Computed values

r²SCAN gives the (40-1) surface of Y12Bi3NbO28 [C2/m] a surface energy σ of 1.02 J/m2.
HSE06 (on a learned potential's structures, which DFT didn't relax again where its forces were small, with any size correction from that potential's own relaxations, and in HSE06's lattice) predicts that Ca1 Ge1 O5 Ti1 [C2/c] has a HSE06 diffusion barrier for interstitial copper along the most favourable path of 0.934 eV.
r²SCAN gives Al24 Sb1 Ti7(100) [P4/mmm] a surface energy σ of 1.60 J/m2.
r²SCAN gives Al20 O48 W1 Y11 [F222] a ΔH_f of -3.46 eV/atom.
r2SCAN+rVV10 predicts that In1 Rh2 Si1 [P4/mmm] has a shear modulus of 66 GPa and an elastic modulus of 177 GPa.
r²SCAN gives Ni3 Y4 Zn1 [Pmm2] a total magnetic moment per atom of 0.00 μB per atom.
GGA-PBEsol predicts that Ni3 Si1 Zr2(213̄0) [P6₃/mmc] (no spin) has a WF of 4.05 eV.
band alignment in G0W0 (on r2SCAN's bands) gives Hg2 Mg3 Se5(223̄) [C2] an E_vac − E_VBM (G0W0, lowest-energy surface) of 7.10 eV and an electron affinity χ at the G_0W_0 level of 4.67 eV.
r²SCAN predicts that Br5 In1 Sn2 [I4/mcm] has an average volume per atom of 32.2 A^3/atom.
r²SCAN gives In1 Pd2 Pu2 [P4/mbm] a B_0 of 84 GPa.
r²SCAN predicts that Co15Ga16 [Fm-3m] has an average volume per atom of 11.9 A^3/atom.
r2SCAN+rVV10 predicts that Cu1 La1 Sb2 [P4/nmm] has a total magnetic moment per atom of 0.00 μB per atom.